Computed values

Compound; Space group; Case; Functional; Electron barrier height Φe from silicon calculated with the HSE06 hybrid functional [eV]; HSE06 hole injection barrier from silicon [eV]; Minimum band offset relative to silicon (HSE06) [eV]
(121) Ba8K4SbAs3O4 surface; #6; against: Si; band alignment (HSE06, as a correction to r2SCAN+rVV10); 3.56; -3.52; -3.52